With DFT (PBE), we obtain for trigonal InAuPdGe in P3m1 a formation enthalpy of -0.25 eV atom⁻¹. With rev-vdW-DF2, we obtain for Ti3Sb in P63/mmc (remark: doubtful: it includes the strain energy of another functional's geometry) a formation enthalpy of -0.36 eV atom⁻¹. With DFT (PBE), we obtain for trigonal SrMg₂Bi₂ in P3̄m1 a formation enthalpy of -0.62 eV atom⁻¹. Calculations on rhombohedral Sr₂NBr in R3̄m with WC yield a formation enthalpy of -1.68 eV atom⁻¹. With DFT (PBEsol), we obtain for hexagonal Li₇Mg in P6̄m2 a formation enthalpy of -0.02 eV atom⁻¹. In the lab, TiO2 (I41/amd) shows a formation enthalpy of -941.4 kJ/mol, or -3.2523 eV/atom (anatase). With DFT (PBEsol), we obtain for anatase TiO2 in I41/amd a formation enthalpy of -3.16 eV atom⁻¹. With DFT (PBEsol), we obtain for tetragonal AuInSb in P4/nmm a formation enthalpy of -0.10 eV atom⁻¹. With DFT (PBE), we obtain for hexagonal MoSiC₂ in P6₃mc (remark: doubtful: it includes the strain energy of another functional's geometry) a formation enthalpy of 0.25 eV atom⁻¹. Calculations on tetragonal Ti₂ZrC₃ in I4/mmm with DFT (PBEsol) yield a formation enthalpy of -0.84 eV atom⁻¹. With DFT-LDA, we obtain for Pt6ZnSn in Fm-3m (remark: doubtful: it includes the strain energy of another functional's geometry) a formation enthalpy of -0.35 eV atom⁻¹. With DFT (PBEsol), we obtain for D019 Ti₃In in P6₃/mmc a formation enthalpy of -0.17 eV atom⁻¹. With r2SCAN+SOC, we obtain for tetragonal TiAl₂ in I4/mmm a formation enthalpy of -0.29 eV atom⁻¹.